r2SCAN run on nickel beryllium silicide Ni2BeSi2 in No. 164, (01-12) surface plane, no spin finished: vacuum work function = 5.08 eV
r2SCAN run on Sc3NCl3 in I4132 finished: formation energy per atom = -2.01 eV per atom
derived from HSE06, and from the Bethe-Salpeter equation (on r2SCAN's bands, from G0W0's gap), with any spin-orbit correction run on Cs2INdO6 in No. 225, gap: G0W0 finished: excitation energy of the lowest optically active exciton, including any spin-orbit correction = 4.35 eV
HSE06 run on TlCuCd2Sb2Se4S2 in I-42m finished: computed direct band gap = 1.97 eV
r2SCAN+rVV10 run on ZnGaAsS in R3m finished: crystal density = 4.78 g/cm³, formation energy with respect to competing phases = 41 meV per atom, atomization energy per atom = 3.38 eV per atom
r2SCAN+rVV10 run on CdGeRb2S4(012) surface in No. 29 finished: specific surface energy = 0.40 J m-2
r2SCAN+rVV10 run on S2Sb2Se in No. 62 finished: crystal density = 4.89 g/cm³, formation energy with respect to competing phases = 2 meV per atom, atomization energy per atom = 3.20 eV per atom
HSE06 run on barium nickel oxide Ba3NiO4 in No. 47 finished: wavenumber of the most intense Raman band calculated with HSE06 = 514 cm⁻¹, absolute Raman efficiency of the dominant line above 50 cm⁻¹ at the HSE06 level = 118.2 10⁻⁹ per cm and steradian, HSE06 differential Raman cross section per unit volume summed over all non-LO lines above 50 cm⁻¹ = 201.6 10⁻⁹ per cm and steradian, strongest-peak-to-total Raman area ratio A_peak/A_total (HSE06) = 59 %, highest zone-centre vibrational wavenumber from HSE06, excluding the LO shift = 514 cm⁻¹
r2SCAN run on Hf3Te in Pm-3n finished: formation energy per atom = -0.19 eV per atom
r2SCAN with independent particles and HSE06's gap run on potassium uranium sulfide KUS3 in No. 62 finished: difference in optical absorption threshold between polarizations = 0.05 eV, ε_∞ (IPA) = 7.55, photovoltaic efficiency limit for an absorber thickness of 30 nm = 19.6 %, absorption coefficient at 589 nm = 29.84 per μm
r2SCAN run on BaLa2Th(BO3)4 in P-1 finished: formation energy per atom = -3.28 eV per atom
HSE06 run on zinc-blende GaN in F-43m finished: computed direct band gap = 3.00 eV, computed fundamental gap including spin–orbit effects = 3.00 eV, crystal density = 6.11 g/cm³, formation energy with respect to competing phases = 10 meV per atom; vs experiment: band gap 3.3 eV (zincblende, 0 K, direct), density 6.095 g/cm³ (zincblende)
r2SCAN run on Ti-Cu-Cd compound Ti6CuCd in No. 200 finished: maximum atomic magnetic moment μ_max = 0.41 μ_B, net magnetization = 0.00 T, abs(P(E_F)) = 0.00 %, min(E_non-FM) − E_FM = -9 meV per magnetic atom
r2SCAN run on chromium aluminum germanide Cr3Al2Ge4 in No. 43 finished: crystal density = 6.38 g/cm³, formation energy with respect to competing phases = 140 meV per atom, atomization energy per atom = 3.65 eV per atom, DOS at E_F = 0.32 per eV per atom
r2SCAN run on pseudobrookite-type O5Sc2Ti (remark: without LO-TO splitting) finished: maximum zone-center phonon frequency (no LO-TO splitting) = 780 cm⁻¹
HSE06 run on thiospinel Co2S4Zn, temperature: 300 finished: lattice thermal conductivity (LTC) along the highest-LTC direction, HSE06-BTE, 300 K = 30.64 W/m·K, HSE06-BTE average κ_lat at 300 K with no isotope scattering = 31.64 W/m·K, HSE06-BTE ratio of four-phonon to total scattering for heat-conducting modes at T = 300 K = 4.4 %, phonon mean-free-path at a normalised accumulated thermal conductivity of 0.5 at 300 K (Peierls–Boltzmann equation, HSE06) = 217.7 nm, κ_ph(300 K) along a from HSE06 Boltzmann transport calculations = 30.64 W/m·K, lattice thermal conductivity κ_b at 300 K from HSE06 BTE calculations = 30.64 W/m·K